Computed values

We ran ωB97M-V/SMD//B3LYP-D4 on the breaking of the Ti-O bond in a cluster model of TiO<sub>2</sub>, Ti(OH)<sub>3</sub>-OTi(OH)<sub>3</sub>, on reaction with F⁻ in the aqueous phase (1 further explicit water, [etchant] = 1 M, path with the metal binding the incoming group first) (remark: this method missed its lab check; the metal has fewer neighbors than in many solids, so may react far more easily than its film; the metal may hold too few waters; with so few waters the barrier may be far off; ωB97M-V's barriers on metals are below measured ones; forms with a further bridge, which can be much lower, were left out) and found that its gas-phase electronic contribution to ΔG‡ at 25 °C is 48.6 kJ mol⁻¹, its implicit-solvent correction to the activation free energy at 25 °C is -5.2 kJ mol⁻¹, its ΔZPE term of the free-energy barrier ΔG‡ at 25 °C is -4.8 kJ mol⁻¹, its thermal enthalpy contribution to the Gibbs free energy of activation at 25 °C is -2.4 kJ mol⁻¹ and its entropic contribution (−TΔS‡) to the Gibbs free energy of activation at 25 °C is 5.6 kJ mol⁻¹.

When Ba on Zr's site in monoclinic ZrO2 in P21/c (charge -1, spin 1/2, about C1 symmetry, nucleus: Zr with 7 O at 2.02 to 2.35 Å, 2.14 Å from the atom with the most spin) is calculated with hybrid DFT (HSE06) (remark: this charge is never the stable one; the isotropic part is numerically unsure by about 3 MHz; the isotropic part lacks core polarization), the a<sub>iso</sub>(⁹¹Zr) is 0.40 MHz.